Calculated properties

crystal, space group, case, method, remark, result
monoclinic HfO2, P21/c, "N on O's site next to interstitial H, charge +1, spin 1/2, on the O site with 3 Hf at a mean 2.08 Å, about C1 symmetry, nucleus: O with 4 Hf at 2.15 to 2.29 Å, 2.57 Å from the atom with the most spin", r2SCAN on HSE06 geometries, this charge is never the stable one; in a test radical the isotropic part was over 25% off the all-electron value, "a_iso(¹⁷O) -9.74 MHz; oxygen-17 anisotropic hyperfine constant b, defined by A∥ = a + 2b -6.87 MHz"
α-quartz O2Si, -, "complex of a carbon-for-silicon substitution and a phosphorus-for-silicon substitution, charge 0, spin 1/2, about C1 symmetry, nucleus: O with 1 C at 1.35 Å and 1 Si at 1.62 Å, 1.35 Å from the atom with the most spin", PBEsol on HSE06 geometries, this charge is never the stable one, "a_iso(¹⁷O) -16.7 MHz; oxygen-17 anisotropic hyperfine constant b, defined by A∥ = a + 2b -16.1 MHz; oxygen-17 quadrupole coupling constant (QCC) -8.96 MHz; Voronoi spin population of the atom 0.094 electrons"
α-Al2O3, R-3c, "C on O's site next to N on O's site, charge +2, spin 1/2, about C1 symmetry, nucleus: O with 4 Al at 1.84 to 1.96 Å, 2.64 Å from the atom with the most spin", DD-PBE0 on HSE06 geometries, -, "a_iso(¹⁷O) -11.6 MHz; oxygen-17 anisotropic hyperfine constant b, defined by A∥ = a + 2b -4.22 MHz; oxygen-17 quadrupole coupling constant (QCC) 2.23 MHz; Voronoi spin population of the atom 0.024 electrons"